DFT results

compound & space group & case & theory & net magnetic moment μ [μB per atom] \\
\hline
CrHf$_{2}$Si$_{2}$ & C2/m, no. 12 & - & DFT-PBEsol & 0.1 \\
MgFe$_{2}$MnN & P4/mmm, no. 123 & +1% biaxial strain in the (001) plane & LDA+SOC & 0.7 \\
CoNi$_{4}$Pt$_{5}$ & P4/mmm, no. 123 & - & BEEF-vdW & 0.6 \\
FeF4 & I-42m & - & r²SCAN+rVV10 & 0.8 \\
Ru4CoNi3 & Imm2 & at 5 GPa & DFT-PBEsol & 0.1 \\
RhCu & Pm-3m & - & HSEsol & 0.6 \\
GdC$_{2}$ & C2/m, no. 12 & - & r²SCAN+SOC & 2.3 \\
TaV$_{5}$SiC$_{3}$ & P3m1, no. 156 & - & DFT-PBEsol & 0.1 \\